Calculated properties

| compound | case | theory | remark | segregation energy from a substitutional site in bulk CuAl2 (negative if bound) [eV] |
|---|---|---|---|---|
| germanium substituting for aluminum at the (211) twin boundary in θ-CuAl₂ | Al substitutional site, 1.7 Å off the boundary plane, 1 solute/0.74 nm² | DFT-r2SCAN | not checked against measurements | 0.03 |